First-principles data

RS-DDH gives the rubidium potassium indium bromide Rb2KInBr4 [P2/m] a computed minimum direct band gap of 5.184 eV.

HSE06 gives SrHfP2O8 [C2/m] a computed minimum direct band gap of 6.630 eV.

r2SCAN predicts that the strontium cadmium bismuth fluoride SrCdBiF [P4/nmm] (uniaxial strain ∥ [110]: +1%) has a computed minimum direct band gap of 0.841 eV.

r2SCAN gives Cs3AuBr2 [I4/mmm] a computed minimum direct band gap of 3.094 eV.

HSE06 gives HfSeH2 [R3m] ((0001)-plane biaxial strain: -0.75%) a computed minimum direct band gap of 1.291 eV, a strain-induced change in total energy of 1.283 meV per atom and an average in-plane normal stress (+ tensile, − compressive) of -2.335 GPa.

HSE06 gives the cesium potassium cobalt selenide Cs2KCo3Se6 [C2/m] ((100)-plane biaxial strain: +2.4%) a computed minimum direct band gap of 1.673 eV, a strain-induced change in total energy of 7.174 meV per atom and an average in-plane normal stress (+ tensile, − compressive) of 1.997 GPa.

HSE06 gives Mg3BN3 [P4/mmm] a computed minimum direct band gap of 1.495 eV.

PBE0-1/3 predicts that the calcium beryllium nitride Ca2BeN2 [I4/mmm] has a computed minimum direct band gap of 3.375 eV.

DD-PBE0 predicts that dehydroxylated pyrophyllite (Al2Si4O11) ((001)-plane biaxial strain: +1.5%) has a computed minimum direct band gap of 8.591 eV.

r2SCAN gives the calcium barium telluride Ca2BaTe3 [P-3m1] (lattice fixed to that of Ca2PbTe3) a computed minimum direct band gap of 2.478 eV.

SCAN0 predicts that the tin platinum sulfide SnPtS4 [P-3m1] (uniaxial strain ∥ [1-100]: +1.5%) has a computed minimum direct band gap of 3.019 eV.

DD-PBE0 gives SrPdO3 [P63mc] a computed minimum direct band gap of 3.883 eV.